| compound | case | theory | remark | reactive adsorption energy relative to the gas-phase molecule (negative = exothermic) [eV] |
|---|---|---|---|---|
| GeCl4 adsorbed on the clean RuAl(110) surface | coverage 1.00 per nm², reacted: split into GeCl (on Ru) and 3 × Cl (on Al and Ru), 3 Ge-Cl bonds opened | vdW-DF2 | the same calculation in r2SCAN+rVV10 missed its lab check | -3.48 |
| Ti(0001) with adsorbed SiH4 and no other surface species or termination layer | coverage 0.84 per nm², reacted: split into SiH (on Ti) and 3 × H (on Ti), 3 Si-H bonds opened | r2SCAN+rVV10 | this method missed its lab check; the slab's magnetism is unchecked; the slab's magnetism is probably much exaggerated | -4.59 |
| acetic acid adsorbed on GaN(0001), with NH2 on three in four of the top Ga atoms and NH3 on the rest | coverage 0.95 per nm², reacted: split into C2H3O2 (unbound) and H (on N), 1 O-H bond opened | r2SCAN+rVV10 | not checked against measurements; the slab has an unscreened polarization field; other products may be lower | -0.81 |
| chlorotrimethylsilane on the clean Pt(111) surface | coverage 0.94 per nm², reacted: split into SiC3H9 (on Pt) and Cl (on Pt), 1 Si-Cl bond opened | rev-vdW-DF2 | the same calculation in r2SCAN+rVV10 missed its lab check; other products may be lower | -1.15 |
| AlMe2Cl adsorbed on Si(100)-(2×1), with one F on each dimer atom | coverage 0.85 per nm², reacted: split into AlCH3FCl (with F from the surface, on F) and CH3 (on Si), 1 Al-C bond opened | rev-vdW-DF2//r2SCAN+rVV10 | not checked against measurements; counts from the monomer, though the vapour can be largely dimers; other products may be lower | -2.06 |
| NH/fluorinated α-Al2O3(0001) (15.3 bridging F nm⁻²) | coverage 0.73 per nm², reacted: NHF (with F from the surface, on Al) | RPBE-D3//r2SCAN+rVV10 | not checked against measurements; other products may be lower | -0.49 |
| Ir(111) with adsorbed ClF3 and no other surface species or termination layer | coverage 0.98 per nm², reacted: split into Cl (on Ir) and 3 × F (on Ir), 3 Cl-F bonds opened | r2SCAN+rVV10 | this method missed its lab check | -7.55 |
| SiCl4 adsorbed on the clean In0.5Ga0.5As(110) surface | coverage 0.69 per nm², reacted: split into SiCl3 (on As) and Cl (on Ga), 1 Si-Cl bond opened | HSE06-D3//r2SCAN+rVV10 | the same calculation in r2SCAN+rVV10 missed its lab check; the alloy is an ordered stand-in; other products may be lower | -1.70 |